Simulation summary

With DFT-PBEsol, we obtain for the (110) facet of zinc blende ZnPo (11.1-Å-thick slab) an electron affinity χ of 3.97 eV.
Calculations on PdCo$_3$Fe$_4$ (I4/mmm) with PET-OMat-S (machine-learned potential) yield an elastic stiffness c44 of 103.1 GPa, a Voigt-Reuss-Hill Poisson ratio ν$_{VRH}$ of 0.348, a longitudinal sound velocity v$_l$ (polycrystalline) of 5.384 km/s, a polycrystalline transverse sound velocity of 2.599 km/s and a Θ$_D$ (elastic) of 378.3 K.
With PBEsol+DMFT, we obtain for the (10-11) facet of AlGaFe$_3$ (R-3m) (8.3-Å-thick slab) a max. long-lived d moment (PM state) of 1.944 μ_B and a largest instantaneous d-electron local moment of 2.385 μ_B.
Calculations on a neutral gold vacancy (site 3 of 3) in AlAu$_8$ (C2/m) (supercell of 27 atoms) with DFT-r2SCAN (remark: doubtful: the cells may differ in a second way, such as a distortion that only some of them made, so their differences needn't come from the stated change) yield a DOS near E$_F$ (about ±0.4 eV) of 0.290 states/eV per atom.
Calculations on the (110) facet of ordered W$_{0.625}$Mo$_{0.375}$ (P4/mmm) (4.4-Å-thick slab) with DFT-r2SCAN (remark: doubtful) yield a DOS near E$_F$ (about ±0.2 eV) of 0.773 states/eV per atom.
With DFT-PBEsol, we obtain for the (010) facet of BiIn$_2$IrO$_8$ (Cmmm) (3.5-Å-thick slab) (remark: not the ground state) a highest spin magnetic moment among all atomic sites of 0.731 μ_B.
Calculations on Co$_4$Ir$_2$TaTi (P4mm) with DFT-r2SCAN yield a DOS near E$_F$ (about ±0.4 eV) of 0.846 states/eV per atom.
Calculations on the (11-20) facet of NiSrH$_6$ (R-3m) (4.7-Å-thick slab) with BEEF-vdW yield an electron affinity χ of 3.18 eV.
With r²SCAN0, we obtain for a neutral tellurium vacancy in ZnCd$_2$S$_2$Te (Cm) (supercell of 36 atoms) a calculated largest spacing between adjacent energy levels near the Fermi level of 2.808 eV and a calculated HOMO-LUMO gap of 2.808 eV.
Calculations on the (010) facet of In$_3$AsS$_3$ (Cm) (6.1-Å-thick slab) with HSE03 (remark: doubtful: it includes the strain energy of another functional's geometry) yield a surface energy of 0.42 J/m².
With r²SCAN+D3(BJ), we obtain for the (100) facet of Al$_3$Ir (P4$_2$/mnm) (6.5-Å-thick slab) a work function Φ of 4.45 eV.
Calculations on the (110) facet of L21 GaCu$_2$Sc (10.8-Å-thick slab) with WC yield a work function Φ of 3.58 eV.
Calculations on sodium substituting for palladium in NiAs-type PdTe (1 out of 16) with optPBE-vdW yield a DOS near E$_F$ (about ±0.4 eV) of 0.522 states/eV per atom.
Calculations on a neutral O interstitial in BaNiSe2O8 (R-3) (36-atom cell, from the pure elements) with DFT-PBEsol yield a formation energy of 2.12 eV.
Calculations on neutral cobalt on the nickel site in NiCo$_2$ScC (P4/mmm) (supercell of 30 atoms) with DFT-HSE06 yield a DOS near E$_F$ (about ±0.4 eV) of 0.311 states/eV per atom.
Calculations on the (11-20) surface of RbBrF6 (R-3m) (7.8 Å film) with TASK yield a VBM depth below vacuum of 8.40 eV.
With MACE-MPA-0 (machine-learned potential), we obtain for a neutral palladium vacancy (8-fold site) in Bi$_2$Pd$_4$Sr$_3$Sb$_2$ (P-3m1) (44-atom supercell, elemental reference states) a formation energy of 0.36 eV.
Calculations on SnAlS$_2$ (R-3m) with DFT-PBEsol yield an E$_{form}$ of -0.80 eV per atom.
Calculations on nitrogen substituting for oxygen in VOF$_2$ (Pnn2) (1 out of 8) with DFT-HSE06 (remark: doubtful) yield a calculated largest spacing between adjacent energy levels near the Fermi level of 3.290 eV.
Calculations on a neutral copper vacancy in Al$_3$Cu$_2$Sc (P6/mmm) (supercell of 36 atoms) with DFT-PBEsol yield a DOS near E$_F$ (about ±0.4 eV) of 0.315 states/eV per atom.
With MACE-MPA-0 (machine-learned potential), we obtain for Al$_4$Ru$_6$MoCr (Amm2) an E$_{form}$ of -0.48 eV per atom.
Calculations on the (100) facet of Cu$_3$NiCo$_3$ (I4mm) (3.7-Å-thick slab) with DFT-PBEsol yield a net spin moment of 0.87 μ_B/atom.
Calculations on Cd2Cu3Si (P63/mmc) with DFT-PBEsol yield an E$_{form}$ of -0.04 eV per atom.
With DFT-r2SCAN, we obtain for the (010) facet of Pt$_5$Ta (Cmmm) (17.7-Å-thick slab) a work function Φ of 4.91 eV.